Simulation summary

According to LDA, Hf at the Zr position in Zr4CoAg (space group No. 124) (1 in 16) (remark: doubtful: it includes the strain energy of another functional's geometry) has a substitution energy E_sub of -0.01 eV.
According to vdW-DF-C09, Pd at the Ir position (site 2 of 2) in VCrIr6 (space group No. 187) (1 in 18) (remark: doubtful: it includes the strain energy of another functional's geometry) has a substitution energy E_sub of 0.69 eV.
At the HSE06 level, P at the Ge position (site 1 of 3) in Ti5Pt3Ni2Ge5 (space group No. 5) (1 in 10) shows a substitution energy E_sub of 0.15 eV.
At the r2SCAN level, In substituting for Zn in YSc2Pd4Zn (space group R-3m) (1 in 4) shows a substitution energy E_sub of -0.20 eV.
At the LDA level, As at the Co position (12-fold site) in Co2Al5 (space group No. 194) (1 in 8) (remark: doubtful: it includes the strain energy of another functional's geometry) shows a substitution energy E_sub of 3.10 eV.
At the r2SCAN+rVV10 level, Lu at the Ca position in ilmenite-type calcium metastannate (1 in 8) shows a substitution energy E_sub of 0.25 eV.
At the TM level, Pb substituting for Ag (site 3 of 4) in Ag7Al (space group Pmmm) (1 in 28) (remark: doubtful: it includes the strain energy of another functional's geometry) shows a substitution energy E_sub of 0.60 eV.
According to PBEsol, Si at the Ge position (4-fold site) in ZrCuGe2 (space group No. 129) (1 in 16) has a substitution energy E_sub of -0.12 eV.
According to MACE-MPA-0 (machine-learned potential), Ta at the Nb position (3-fold site) in niobium(III) nitride (NbN) (space group No. 189) (1 in 18) has a substitution energy E_sub of -0.16 eV.
At the MACE-MPA-0 (machine-learned potential) level, Zn at the Al position in YAlGeO5 (space group No. 55) (1 in 4) shows a substitution energy E_sub of 5.39 eV.
According to HSE06, P at the C position (next to 3 Ti and 3 W) in Zr2WTi2C5 (space group No. 160) (1 in 20) has a substitution energy E_sub of -0.07 eV.
At the PET-OMat-S (machine-learned potential) level, Mn at the Cr position in RbCdCrCl6 (space group No. 149) (1 in 6) shows a substitution energy E_sub of 0.64 eV.
According to PET-MAD-S 1.6+D3(BJ) (machine-learned potential), Sn substituting for Se in 2H-WSe2 (space group P63/mmc) (1 in 16) has a substitution energy E_sub of 2.65 eV.
According to PBEsol, Zr at the vanadium position in Rb2VMnF6 (space group No. 225) (1 in 4) (remark: doubtful: two programs disagree under PBEsol) has a substitution energy E_sub of 0.06 eV.
At the HSE06 level, Pb substituting for Ga (8-fold site) in La2Pt4PdGa3 (space group C222) (1 in 9) (remark: doubtful: it includes the strain energy of another functional's geometry) shows a substitution energy E_sub of 0.45 eV.
At the HSE06 level, Se at the Sb position in In5NAs3Sb (space group No. 160) (1 in 4) shows a substitution energy E_sub of -1.18 eV.